Simulation summary

compound; symmetry; system; method; result; experimental value
LiTmIr2; Fm-3m; -; GGA-PBE; E_f -0.36 eV per atom; -
TaPtSi; P21/m; -; GGA-PBE; magnetic moment 0.00 μ_B/atom; -
MoCl3; Pmmn; -; GGA-PBE; "mass density 2.59 g/cm3; energy relative to competing phases -3 meV per atom; atomisation energy per atom 3.60 eV per atom"; MoCl3 (monoclinic): density 3.74 g/cm³ (298 K)
β-ReCl4; P2/c; -; r²SCAN; atomic volume 26.1 Å^3/atom; -
RaIBr; P-62m; -; HSE; calculated Eg^dir 4.58 eV; -
Na2AuAs; Cmcm; -; r²SCAN; "mass density 5.88 g/cm3; energy relative to competing phases -76 meV per atom; atomisation energy per atom 2.70 eV per atom"; -
La2Ni2I; P-6m2; -; r²SCAN; atomic volume 26.1 Å^3/atom; -
K2LaIO6; P63/mmc; -; r²SCAN; "mass density 4.72 g/cm3; atomisation energy per atom 4.13 eV per atom"; -
LiAlW2N4; P-3m1; -; GGA-PBE; "mass density 10.06 g/cm3; energy relative to competing phases -14 meV per atom; atomisation energy per atom 6.12 eV per atom"; -
ordered Cs0.5K0.5TaSe3; Cm; -; HSE; calculated Eg^dir 0.32 eV; -
ThZnAs2; P3m1; -; r²SCAN; atomic volume 26.0 Å^3/atom; -
Cs3Ra2SbBr4; R-3m; -; r2SCAN+rVV10; E_f -1.88 eV per atom; -
ordered MgHf0.5Ti0.5O3; R3; -; DD-r2SCANH with spin-orbit coupling; calculated electronic band gap 6.64 eV; -
zircon-type NdVO4; -; -; r2SCANh; E_f -3.28 eV per atom; -
CaCdB2O5; Pc; -; r²SCAN; E_f -2.56 eV per atom; -
RbF3; C2/m; -; PBE0; atomic volume 21.8 Å^3/atom; -
VN2Cl2; Immm; -; r2SCAN+rVV10; calculated electronic band gap 1.21 eV; -
Na2PtH4; I4/mmm; -; DD-RSH-CAM with spin-orbit coupling; calculated difference between the lowest direct and fundamental band gaps (E_dir − Eg) in DD-RSH-CAM 0.00 eV; -
marshite (CuI); -; -; vdW-DF-cx; magnetic moment 0.00 μ_B/atom; -
ordered Sc0.5Al0.5N; R-3m; -; r²SCAN; "mass density 4.23 g/cm3; energy relative to competing phases 182 meV per atom"; -
Ba5Al16S29; P1; -; HSEsol; atomic volume 22.6 Å^3/atom; -
NaZnAlN2; P2/m; -; r2SCANh; atomic volume 11.8 Å^3/atom; -
RbNi2S2; I4/mmm; double counting: fixed, kelvin: 600; PBEsol+DMFT at 600 K with a fixed double counting, paramagnetic; "DMFT spectral gap in the paramagnetic state 0.0 eV; m*/m_band (DMFT) 1.8; γ per formula unit (DMFT) 30.4 mJ/(mol K²); largest long-time local moment (z component, paramagnetic DMFT) 0.4 μB; maximum DMFT instantaneous local moment √⟨m_z²⟩ 1.09 μB"; -
tetragonal LaBiOS2; -; -; vdW-DF-cx; magnetic moment 0.00 μ_B/atom; -